{"compound": "Si substituting for W at the (103)[010] symmetric tilt grain boundary in C11b WSi2", "system": "one antisite atom per 1.00 nm²", "method": "DFT (r2SCAN)", "remark": "not checked against measurements", "segregation energy from a substitutional site in bulk WSi2 (negative if bound) (most stable site) [eV]": -1.36}